crystal & space group & functional & volume [Å³ per atom] \\
\hline
trigonal Ga$_2$AgAu$_2$La & P$\bar{3}$m1 & PBEsol & 20 \\